Computed values

formula  symmetry  case  functional  remark  result
silver copper aluminum sulfide AgCuAl2S4  #82  temperature: 600, bands: hse06, carriers: holes, doping: 19  r2SCAN's bands fitted to HSE06's (with spin-orbit coupling)  -  Eg used (HSE06+SOC) 3.03 eV
Nb2CrB2  P4/mbm  -  r²SCAN  the magnetic order is undecided  net magnetization 0.03 μB/atom